Computed values

HgZn3Se4 in Pmn21, (010) surface, ending in HgZnSe over Se, from the bulk band edges | DFT-HSE06 | E_vac − E_CBM 4.42 eV